First-principles data

crystal & case & method & remark & result \\
\hline
clean Cu(111) surface after uptake of 6.1 S atoms/nm² & reaction 1/2 S2(g) → S(surface), 0.66 nm² surface cell & RPBE//r2SCAN+rVV10 & r2SCAN+rVV10 missed its lab check & mean energy of reaction for building up this coverage from zero -1.38 eV; avg. reaction energy, initial coverage 4.6 nm⁻², final coverage as stated -1.08 eV \\
clean Al(111) surface after uptake of 4.8 H atoms/nm² & reaction H(g) → H(surface), 0.83 nm² surface cell & RPBE//r2SCAN+rVV10 & r2SCAN+rVV10 missed its lab check; a rebuilt layer, which a real surface needn't reach & mean energy of reaction for building up this coverage from zero -2.02 eV \\